Relaxed structures from a DFT study of the etch step (*C)Si(OH)3 + H2O(g) + H2O(g) → *CH + H2O(g) + Si(OH)4(g) (H2O breaking the last Si-C back bond, with a second H2O as the proton's relay; once the site has reacted with 2 H2O) on 4H-SiC(0001), with one H on each top Si atom

They can include metastable forms, forms that only their symmetry keeps from distorting, and reference structures, such as a clean host or a free molecule. Many lattices were held, and may come from another functional. Learned potentials proposed many of the starting structures, and made any amorphous part.

A slab (48 C, 32 H, 5 O and 48 Si atoms), relaxed in r2SCAN+rVV10 with the first 36 atoms held:
133
Lattice="10.6518 0 0 -5.3259 9.2248 0 0 0 27.5" pbc="T T F"
H 0 0 6
H 5.326 0 6
H 2.663 1.537 6
H 7.989 1.537 6
H 0 3.075 6
H 5.326 3.075 6
H -2.663 4.612 6
H 2.663 4.612 6
H 0 6.15 6
H 5.326 6.15 6
H -2.663 7.687 6
H 2.663 7.687 6
C 0 0 7.098
C 5.326 0 7.098
C 2.663 1.537 7.098
C 7.989 1.537 7.098
C 0 3.075 7.098
C 5.326 3.075 7.098
C -2.663 4.612 7.098
C 2.663 4.612 7.098
C 0 6.15 7.098
C 5.326 6.15 7.098
C -2.663 7.687 7.098
C 2.663 7.687 7.098
Si 3.551 0 7.729
Si 8.877 0 7.729
Si 0.888 1.537 7.729
Si 6.214 1.537 7.729
Si -1.775 3.075 7.729
Si 3.551 3.075 7.729
Si 0.888 4.612 7.729
Si 6.213 4.612 7.729
Si -1.775 6.15 7.729
Si 3.551 6.15 7.729
Si -4.438 7.687 7.729
Si 0.888 7.687 7.729
C 8.869 0.011 9.623
C 0.889 1.539 9.604
C 6.214 1.538 9.624
C 3.565 3.074 9.623
C 8.873 3.078 9.628
C 0.891 4.611 9.61
C 6.218 4.61 9.628
C -1.78 6.141 9.625
C 3.55 6.152 9.604
C 0.884 7.684 9.605
C 6.211 7.688 9.608
C -1.775 9.221 9.604
Si -0.001 0.004 10.231
Si 2.666 1.534 10.228
Si 0.003 3.074 10.237
Si 2.669 4.614 10.234
Si 0 6.146 10.238
Si 5.323 6.151 10.236
Si -2.665 7.686 10.235
Si 2.658 7.688 10.228
Si -0.003 9.218 10.234
Si 7.979 1.552 10.272
Si 5.344 3.075 10.274
Si 7.985 4.606 10.284
C -0.002 0.004 12.101
C 2.667 1.529 12.096
C 0.008 3.071 12.109
C 2.671 4.612 12.107
C 0.003 6.144 12.114
C 5.316 6.154 12.105
C -2.667 7.689 12.108
C 2.653 7.686 12.097
C -0.006 9.212 12.108
C 7.975 1.559 12.188
C 5.351 3.074 12.191
C -2.663 4.617 12.213
Si 4.432 1.518 12.741
Si 1.791 3.068 12.724
Si 1.778 6.144 12.738
Si -0.895 7.674 12.747
Si 4.425 7.695 12.723
Si -3.555 9.223 12.735
Si 1.764 9.209 12.745
Si -0.879 1.537 12.751
Si -0.86 4.606 12.773
Si 4.438 4.623 12.764
Si 7.076 6.179 12.767
Si 7.117 3.1 12.927
C -0.879 1.525 14.627
C 4.397 1.47 14.608
C 1.818 3.045 14.593
C 4.432 4.613 14.649
C 1.781 6.125 14.624
C 6.995 6.266 14.633
C -0.903 7.655 14.641
C 4.396 7.703 14.584
C -3.57 9.215 14.623
C 1.744 9.153 14.617
C -0.745 4.575 14.651
C 7.038 2.948 15.049
H -1.764 4.51 15.022
H 7.454 5.354 14.991
Si 2.645 1.504 15.228
Si 0.079 3.017 15.25
Si 2.653 4.59 15.241
Si 2.655 7.651 15.23
Si -0.016 9.192 15.24
Si 5.313 9.197 15.225
Si 8.02 1.37 15.283
Si 5.173 3.01 15.276
Si 0.025 6.145 15.26
Si 5.253 6.19 15.297
Si -2.678 7.7 15.263
H 8.239 1.097 16.726
H 2.652 1.514 16.718
H 0.311 2.89 16.709
H 4.79 3.006 16.715
H 2.616 4.579 16.731
H 4.948 6.43 16.725
H 2.658 7.659 16.72
H -0.012 9.212 16.734
H 5.318 9.179 16.718
H 0.057 6.191 16.751
H -2.653 7.734 16.756
Si 7.332 3.53 16.886
O 6.637 4.962 17.064
O -1.761 3.732 17.381
H -1.358 2.967 17.804
O 6.796 2.441 17.992
H 6.525 5.393 17.969
H 5.845 2.348 18.082
H -1.422 5.248 18.477
H -0.914 6.681 18.666
O -1.415 5.989 19.111
H 6.187 7.023 19.301
O 6.566 6.14 19.359
H -3.105 6.258 19.398

A slab (48 C, 26 H and 47 Si atoms), relaxed in r2SCAN+rVV10 with the first 36 atoms held:
121
Lattice="10.6518 0 0 -5.3259 9.2248 0 0 0 27.5" pbc="T T F"
H 0 0 6
H 5.326 0 6
H 2.663 1.537 6
H 7.989 1.537 6
H 0 3.075 6
H 5.326 3.075 6
H -2.663 4.612 6
H 2.663 4.612 6
H 0 6.15 6
H 5.326 6.15 6
H -2.663 7.687 6
H 2.663 7.687 6
C 0 0 7.098
C 5.326 0 7.098
C 2.663 1.537 7.098
C 7.989 1.537 7.098
C 0 3.075 7.098
C 5.326 3.075 7.098
C -2.663 4.612 7.098
C 2.663 4.612 7.098
C 0 6.15 7.098
C 5.326 6.15 7.098
C -2.663 7.687 7.098
C 2.663 7.687 7.098
Si 3.551 0 7.729
Si 8.877 0 7.729
Si 0.888 1.537 7.729
Si 6.214 1.537 7.729
Si -1.775 3.075 7.729
Si 3.551 3.075 7.729
Si 0.888 4.612 7.729
Si 6.213 4.612 7.729
Si -1.775 6.15 7.729
Si 3.551 6.15 7.729
Si -4.438 7.687 7.729
Si 0.888 7.687 7.729
C 3.551 0 9.613
C 8.877 0 9.613
C 0.887 1.538 9.612
C 6.214 1.537 9.614
C -1.776 3.077 9.62
C 3.551 3.075 9.612
C 0.888 4.612 9.614
C 6.216 4.613 9.62
C -1.776 6.148 9.62
C 3.551 6.15 9.613
C -4.438 7.688 9.614
C 0.888 7.687 9.613
Si 0 0.001 10.241
Si 5.326 -0.001 10.241
Si 2.663 1.538 10.238
Si 7.988 1.536 10.243
Si 0.001 3.075 10.243
Si 5.326 3.074 10.243
Si 2.664 4.612 10.241
Si 0.001 6.15 10.243
Si 5.326 6.151 10.243
Si -2.663 7.688 10.243
Si 2.663 7.687 10.239
Si -2.663 4.613 10.261
C -0.001 0.003 12.122
C 2.663 1.538 12.117
C 7.987 1.535 12.123
C 0.004 3.075 12.123
C 5.325 3.072 12.123
C 2.667 4.613 12.122
C 0.004 6.15 12.123
C 5.325 6.153 12.123
C -2.664 7.69 12.123
C 2.663 7.687 12.117
C -0.001 9.222 12.122
C -2.663 4.613 12.167
Si 1.774 0.005 12.754
Si -0.889 1.54 12.758
Si 4.435 1.534 12.754
Si 1.781 3.074 12.754
Si 7.095 3.065 12.769
Si -0.875 4.613 12.769
Si 4.442 4.613 12.758
Si -3.556 6.16 12.769
Si 1.78 6.151 12.754
Si -0.889 7.685 12.758
Si 4.435 7.691 12.754
Si 1.774 9.22 12.754
C 1.769 0.023 14.643
C -0.889 1.541 14.649
C 4.423 1.52 14.643
C 7.031 2.953 14.65
C 1.799 3.07 14.643
C -0.746 4.612 14.65
C 1.799 6.155 14.644
C -0.889 7.684 14.649
C 4.423 7.705 14.644
C 1.769 9.203 14.644
C 4.443 4.612 14.65
C -3.62 6.273 14.65
H 7.519 3.809 15.098
H -1.731 4.61 15.099
H -3.126 5.42 15.098
Si -0.002 0.004 15.261
Si 2.664 1.538 15.262
Si 7.99 1.491 15.276
Si 0.043 3.051 15.275
Si 5.285 3.05 15.275
Si 2.668 4.613 15.261
Si 0.041 6.174 15.275
Si 5.285 6.174 15.276
Si -2.662 7.736 15.275
Si 2.663 7.688 15.263
Si -0.001 9.221 15.261
H 5.329 0.002 16.751
H 2.664 1.538 16.753
H 8.006 1.488 16.766
H 0.038 3.035 16.765
H 5.274 3.063 16.765
H 2.661 4.612 16.752
H 0.036 6.189 16.765
H 5.273 6.161 16.766
H -2.647 7.741 16.765
H 2.663 7.689 16.753
H -5.324 9.223 16.751
